DFT results

Calculations on the (110) facet of white tin (Sn) (6.2 Å thick film) with DFT (LDA) (remark: doubtful) yield a DOS within ~0.2 eV of E_F of 0.960 states/eV per atom.
Calculations on the (100) facet of AsNbSi [#129] (8.7 Å thick film) with DFT-r2SCAN yield a DOS within ~0.2 eV of E_F of 0.424 states/eV per atom.
Calculations on CoO2Pd delafossite with DFT-r2SCAN (remark: doubtful) yield a DOS within ~0.2 eV of E_F of 0.145 states/eV per atom.
Calculations on the (101) surface of BaCr2As2 [I4/mmm] (11.4 Å film) with DFT-PBEsol (remark: not the ground state) yield a DOS within ~0.2 eV of E_F of 0.840 states/eV per atom, an electron spin polarization in an energy window around E_F of 11.50 % and a largest on-site spin moment of 2.800 μ_B.
With revPBE, we obtain for the (100) facet of NbO4Ti [#119] (3.9 Å thick film) a DOS within ~0.2 eV of E_F of 0.445 states/eV per atom.
With DFT (LDA), we obtain for the (010) facet of NiPZr2 [#11] (7.3 Å thick film) a DOS within ~0.2 eV of E_F of 0.928 states/eV per atom.
With DFT (LDA), we obtain for Co [#227] a DOS within ~0.2 eV of E_F of 1.381 states/eV per atom, an electron spin polarization in an energy window around E_F of -69.73 % and a largest on-site spin moment of 1.753 μ_B. In experiments on Co (P63/mmc), the ordered moment is 1.72 μB (for Co, 0 K, neutron diffraction).
With PBE+D3, we obtain for the (110) facet of CdLi3 [#225] (9.3 Å thick film) a DOS within ~0.2 eV of E_F of 0.539 states/eV per atom.
Calculations on the (100) facet of B3Ir2 [#12] (5.2 Å thick film) with optB88-vdW yield a DOS within ~0.2 eV of E_F of 0.287 states/eV per atom.
With DFT-r2SCAN, we obtain for the (010) facet of GePtSiTi [#26] (13.1 Å thick film) a DOS within ~0.2 eV of E_F of 0.617 states/eV per atom.
With DFT-PBEsol, we obtain for RbFe2As2 [I4/mmm] a DOS within ~0.2 eV of E_F of 0.829 states/eV per atom, an electron spin polarization in an energy window around E_F of -64.79 % and a largest on-site spin moment of 0.831 μ_B.
Calculations on B27 SiTi with DFT-PBE yield a DOS within ~0.2 eV of E_F of 0.286 states/eV per atom.